Calculated properties

rev-vdW-DF2 run on WS2, sheet, two layers, turned 180°, S over S finished: conduction band minimum below the vacuum level = 3.98 eV
r2SCAN+rVV10 run on InTe, sheet, two layers, parallel, Te over In finished: conduction band minimum below the vacuum level = 4.00 eV